First-principles data

compound & symmetry & functional & screened Coulomb repulsion μ \\
\hline
Y2MgCu2 & P4/mbm & a calculation of the electrons' pair interaction (RPA screening on LDA's bands) & 0.41 \\
B1 scandium monosulfide & - & a calculation of the electrons' pair interaction (RPA screening on LDA's bands) & 0.27 \\
Hf2CS MAX phase & P63/mmc & a calculation of the electrons' pair interaction (RPA screening on LDA's bands) & 0.10 \\
HfNi3Ge2 & C2/m & a calculation of the electrons' pair interaction (RPA screening on LDA's bands) & 0.31 \\
Y$_2$Pd$_7$Al$_{12}$ & P$\bar{6}$ & a calculation of the electrons' pair interaction (RPA screening on LDA's bands) & 0.15 \\